First-principles data

Task: estimate the LAK result for rutile germanium oxide in P4_2/mnm (biaxial ε_∥ = -3%, (001) plane).
Answer: hole effective mass m_h* harmonically averaged over directions 1.266 m_e, total energy per atom referenced to zero strain 24.73 meV/atom and average of the two in-plane principal stresses (tension taken as positive) -14.26 GPa

Task: estimate the DFT (PBEsol) result for tetragonal B1 Ba2 Cl17 Zr6 in I4/m (biaxial ε_∥ = -1.2%, (110) plane) (remark: doubtful).
Answer: hole effective mass m_h* harmonically averaged over directions 1.798 m_e

Q: What does DFT (r2SCAN) give for Ba2ScTaO6 in Pmm2 (-3% uniaxial strain along [100]) (remark: doubtful)?
A: The hole effective mass m_h* harmonically averaged over directions is 1.674 m_e.

Q: What does AM05 give for trigonal As1 La1 Li3 P1 in P3m1?
A: The hole effective mass m_h* harmonically averaged over directions is 0.458 m_e.

Task: estimate the DFT (r2SCAN) result for HfMoO5 in C2 (remark: doubtful).
Answer: hole effective mass m_h* harmonically averaged over directions 2.785 m_e

Task: estimate the DFT (PBE) result for Tl6AsSbO6 in Cm (remark: doubtful).
Answer: hole effective mass m_h* harmonically averaged over directions 1.149 m_e

Task: estimate the DFT (PBEsol) result for α-sodium metaaluminate in R-3m (ε_[1-100] = +1%, uniaxial) (remark: doubtful).
Answer: hole effective mass m_h* harmonically averaged over directions 2.138 m_e

Q: What does DFT (PBE) give for tetragonal Al1 B1 N2 in P-4m2 (biaxial ε_∥ = -2%, (100) plane) (remark: doubtful)?
A: The hole effective mass m_h* harmonically averaged over directions is 0.751 m_e.

Q: What does DFT (LDA) give for tetragonal As1 Ga1 In1 P1 in P-4m2 (biaxial ε_∥ = -0.75%, (001) plane)?
A: The hole effective mass m_h* harmonically averaged over directions is 0.070 m_e, the total energy per atom referenced to zero strain is 0.886 meV/atom and the average of the two in-plane principal stresses (tension taken as positive) is -0.815 GPa.

Task: estimate the DFT (LDA) result for tetragonal YIn4N5 (yttrium indium nitride) in I4/m (biaxial ε_∥ = +1.5%, (001) plane).
Answer: hole effective mass m_h* harmonically averaged over directions 0.544 m_e

Task: estimate the r²SCAN+D3(BJ) result for trigonal ordered GaTe0.25Se0.75 in P-3m1 (ordered P-3m1 structure with 17% unlike-atom pairs).
Answer: hole effective mass m_h* harmonically averaged over directions 0.308 m_e

Task: estimate the DFT (r2SCAN) result for Pb5STe4 in I4/mmm (+2% biaxial strain in the (001) plane).
Answer: hole effective mass m_h* harmonically averaged over directions 0.131 m_e

Q: What does DFT (r2SCAN) give for monoclinic InGaO3 (indium gallium oxide) in C2/m (remark: doubtful)?
A: The hole effective mass m_h* harmonically averaged over directions is 1.719 m_e.

Task: estimate the GFN1-xTB (tight binding) result for β-silicon nitride in P6_3/m (ε_[1-100] = +3.6%, uniaxial).
Answer: hole effective mass m_h* harmonically averaged over directions 1.765 m_e, total energy per atom referenced to zero strain 10.69 meV/atom and uniaxial stress (tension positive) 8.602 GPa

Task: estimate the DFT (r2SCAN) result for LiCuS in P63/mmc (+3% biaxial strain in the (0001) plane).
Answer: hole effective mass m_h* harmonically averaged over directions 0.361 m_e, total energy per atom referenced to zero strain 18.04 meV/atom and average of the two in-plane principal stresses (tension taken as positive) 6.130 GPa

Task: estimate the DFT (r2SCAN) result for cubic Cs2 I6 Li1 Sb1 in Fm-3m (biaxial ε_∥ = -0.75%, (001) plane) (remark: doubtful).
Answer: hole effective mass m_h* harmonically averaged over directions 0.937 m_e

Task: estimate the DFT (LDA) result for cubic ordered AlP0.25As0.75 in P-43m.
Answer: hole effective mass m_h* harmonically averaged over directions 0.250 m_e

Q: What does DFT (LDA) give for monoclinic Ge4 S2 Se1 Te1 in Pm?
A: The hole effective mass m_h* harmonically averaged over directions is 0.630 m_e.

Q: What does DFT (LDA) give for orthorhombic Al1 Ga3 P3 Sb1 in Pmm2 (same cell size and shape as Ga3AlAs3Sb) (remark: doubtful: the gap is so narrow that the bands may be inverted)?
A: The hole effective mass m_h* harmonically averaged over directions is 0.089 m_e.

Task: estimate the GLLB-SC result for W3MoS4Se4 in P3m1 (-3% biaxial strain in the (0001) plane).
Answer: hole effective mass m_h* harmonically averaged over directions 0.793 m_e

Task: estimate the DFT (PBEsol) result for monoclinic SnWO5 (tin tungsten oxide) in Pm (biaxial ε_∥ = +1%, (001) plane) (remark: doubtful).
Answer: hole effective mass m_h* harmonically averaged over directions 2.117 m_e

Task: estimate the DFT (LDA) result for tetragonal O2 Pb1 Se1 Zr1 in P4/mmm (under 5 GPa).
Answer: hole effective mass m_h* harmonically averaged over directions 0.138 m_e

Q: What does GLLB-SC give for CuPt-ordered Ga2PAs in R3m (+0.75% biaxial strain in the (0001) plane)?
A: The hole effective mass m_h* harmonically averaged over directions is 0.149 m_e.

Q: What does rVV10 give for rhombohedral Sc2AlN3 (scandium aluminum nitride) in R3?
A: The hole effective mass m_h* harmonically averaged over directions is 0.622 m_e.

Task: estimate the WC result for rhombohedral O8 Si1 Sn2 W1 in R3m (under 0.5 GPa).
Answer: hole effective mass m_h* harmonically averaged over directions 3.019 m_e

Task: estimate the PBE+U result for Sr2ZrTiO6 in P4/mcc (remark: doubtful).
Answer: hole effective mass m_h* harmonically averaged over directions 2.209 m_e

Q: What does DFT (LDA) give for MgGeO3 in P4mm (remark: doubtful)?
A: The hole effective mass m_h* harmonically averaged over directions is 1.151 m_e.

Task: estimate the DFT (LDA) result for GaBN2 in R3m (at 5 GPa).
Answer: hole effective mass m_h* harmonically averaged over directions 0.609 m_e

Q: What does AM05 give for SrTiO3 in P63/mmc?
A: The hole effective mass m_h* harmonically averaged over directions is 1.461 m_e.

Task: estimate the DFT (PBE) result for rhombohedral H2 Nb1 O6 Ta1 in R3.
Answer: hole effective mass m_h* harmonically averaged over directions 1.029 m_e

Task: estimate the DFT (PBE) result for InGa3AlN5 in Cm (+1% uniaxial strain along [100]) (remark: doubtful).
Answer: hole effective mass m_h* harmonically averaged over directions 0.367 m_e

Q: What does MS2 give for orthorhombic Ba3Zr2SnO9 (barium zirconium tin oxide) in Cmmm (under 10 GPa) (remark: doubtful)?
A: The hole effective mass m_h* harmonically averaged over directions is 1.157 m_e.